a hexagonal TiRhGe(10-10) slab in P6₃/mmc, No. 194 (film thickness 11.2 Å) was studied in vdW-DF3-opt1, where its density of states within about 0.2 eV of the Fermi energy equals 0.789 states/eV per atom.

a triclinic Nb₄Ru₅Ir(100) slab in P-1, No. 2 (film thickness 8.9 Å) was studied in r2SCAN, where its density of states within about 0.2 eV of the Fermi energy equals 0.667 states/eV per atom.

Pt4Ni in I4/m was studied in PBEsol, where its density of states within about 0.2 eV of the Fermi energy equals 1.773 states/eV per atom, its electron spin polarization in an energy window around EF equals -19.71 % and its largest atomic spin magnetic moment equals 0.576 Bohr magnetons.

Within HSE12s+SOC, a trigonal HfWN(11-20) slab in P3m1, No. 156 (film thickness 7.8 Å) is found to have a density of states within about 0.2 eV of the Fermi energy of 0.410 states/eV per atom.

a monoclinic pentamagnesium digallide(001) slab in C2/c, No. 15 (film thickness 4.5 Å) was studied in PBEsol (remark: doubtful), where its density of states within about 0.2 eV of the Fermi energy equals 0.453 states/eV per atom.

Within r2SCAN, a tetragonal Ir₈Rh(100) slab in I4/mmm, No. 139 (film thickness 4.1 Å) is found to have a density of states within about 0.2 eV of the Fermi energy of 1.752 states/eV per atom.

a cubic PdSbF₆(001) slab in Fm-3m, No. 225 (film thickness 4.2 Å) was studied in HSE06 (remark: doubtful: the cells may be in different spin or electronic states, so their differences needn't come from the stated change), where its density of states within about 0.2 eV of the Fermi energy equals 0.350 states/eV per atom.

an orthorhombic Sr₂PdAuIn₄(010) slab in Amm2, No. 38 (film thickness 11.4 Å) was studied in PBEsol (remark: doubtful), where its density of states within about 0.2 eV of the Fermi energy equals 0.572 states/eV per atom.

IrGe in Pnma was studied in LDA, where its density of states within about 0.2 eV of the Fermi energy equals 0.552 states/eV per atom.

an orthorhombic nickel disulphide(100) slab in Pnnm, No. 58 (film thickness 18.1 Å) was studied in PBEsol, where its density of states within about 0.2 eV of the Fermi energy equals 0.687 states/eV per atom.

Within r2SCAN, MgAuZn2 in I4/mmm is found to have a density of states within about 0.2 eV of the Fermi energy of 0.194 states/eV per atom and a Fermi velocity averaged over the Fermi surface of 11.26 10⁵ m/s.

Within r²SCAN+rVV10, orthorhombic Co₂Pd₂Ni₃ in Imm2, No. 44 is found to have a density of states within about 0.2 eV of the Fermi energy of 0.898 states/eV per atom, an electron spin polarization in an energy window around EF of -71.10 % and a largest atomic spin magnetic moment of 2.140 Bohr magnetons.